Simulation summary

wurtzite CoO(0001) with 5.7 bridging OH per nm² (a model of cobalt's native oxide), reaction O-H* + Ru(EtCp)2 → O-Ru(EtCp)* + EtCpH (Ru(EtCp)2 = bis(ethylcyclopentadienyl)ruthenium) at a full inhibitor layer of 3-hexyne (bound by hexyne + H* → C6H11*; 2.8 per nm²), less one molecule per cell,, 1.40 nm² cell by r2SCAN+rVV10 → reacting H-C distance at the transition state 1.37 Å, reacting Ru-O distance at the transition state 2.19 Å, reacting O-H distance at the transition state 1.28 Å, reacting Ru-C distance at the transition state (shortest of 5) 2.51 Å, reacting Ru-C distance at the transition state (longest of 5) 3.72 Å